Computed values

At the optB88-vdW level, the (010) facet of Cs2Tl3Cl5 [C2/m] (4.6 Å film) shows an ionization energy of 5.3 eV.
According to WC, the (110) facet of Mg2MnGaN4 [Pmn21] (8.5 Å film) has an ionization energy of 3.3 eV.
At the DFT (r2SCAN) level, the (110) facet of NiTeO4 [Imma] (6.4 Å film) (remark: not the ground state) shows an ionization energy of 6.2 eV.
According to DFT (r2SCAN), the (001) facet of AgSbS2 [P2/c] (5.4 Å film) has an ionization energy of 5.4 eV.
According to HISS+SOC, a (100) surface slab of Pb2SnS3 (about 8 Å thick ({110} on the underlying cubic axes), with Hg for the outermost Pb) has an ionization energy of 5.6 eV.
At the DFT-LDA level, the (001) facet of monoclinic GeO2 [P21/c] (7.0 Å film) shows an ionization energy of 8.0 eV.
At the optB88-vdW level, the (11-20) surface of PbSnPo2 [R-3m] (9.2 Å film) shows an ionization energy of 4.4 eV.
At the hybrid DFT (HSE06) level, the (010) facet of TlI3 [Pnma] (6.2 Å film) shows an ionization energy of 6.8 eV.